Calculations on Cl substituting for C adjacent to vanadium substituting for Si in 4H-silicon carbide (4H polytype, charge +2, spin 1, on the quasi-cubic site of C and the quasi-cubic site of Si, about C3v symmetry, nucleus: Si with 4 C at 1.89 to 1.96 Å, 4.37 Å from the atom with the most spin) with r2SCAN on HSE06 geometries (remark: the isotropic part lacks core polarization) yield an A_iso(²⁹Si) of 1.83 MHz and a ²⁹Si anisotropic HFCC A_aniso (A∥ = A_iso + 2A_aniso) of 0.15 MHz. Calculations on the Ag_Si defect in zinc-blende Si0.5Ge0.5 [F-43m] (an ordered alloy, charge -1, spin 1, about C3v symmetry, nucleus: Si with 4 Ge at 2.40 Å, 7.84 Å from the atom with the most spin, mean of 6 alike) with PBEsol on HSE06 geometries (remark: the ground state is unsure; the isotropic part lacks core polarization) yield an A_iso(²⁹Si) of -6.12 MHz and a ²⁹Si anisotropic HFCC A_aniso (A∥ = A_iso + 2A_aniso) of -1.25 MHz. Calculations on B on Si's site next to Ti on Hf's site in HfSiO4 [I41/amd] (charge 0, spin 1/2, about Cs symmetry, nucleus: Si with 4 O at 1.61 to 1.63 Å, 3.87 Å from the atom with the most spin) with r2SCAN on HSE06 geometries (remark: a lower, rearranged state exists; the isotropic part lacks core polarization) yield an A_iso(²⁹Si) of 1.59 MHz and a ²⁹Si anisotropic HFCC A_aniso (A∥ = A_iso + 2A_aniso) of -0.23 MHz. With r2SCAN on HSE06 geometries, we obtain for a Pt_Si-Sn_Si pair in silicon (charge +1, spin 1/2, about Cs symmetry, nucleus: Si with 4 Si at 2.35 to 2.36 Å, 3.77 Å from the atom with the most spin) (remark: the isotropic part lacks core polarization) an A_iso(²⁹Si) of -12.0 MHz and a ²⁹Si anisotropic HFCC A_aniso (A∥ = A_iso + 2A_aniso) of -2.81 MHz. With HSE06, we obtain for Hf on Si's site next to P on Si's site in β-Si3N4 [P63/m] (charge 0, spin 1/2, about C1 symmetry, nucleus: Si with 4 N at 1.66 to 1.74 Å, 3.05 Å from the atom with the most spin) (remark: this charge is never the stable one; the isotropic part lacks core polarization) an A_iso(²⁹Si) of -41.0 MHz and a ²⁹Si anisotropic HFCC A_aniso (A∥ = A_iso + 2A_aniso) of -2.25 MHz.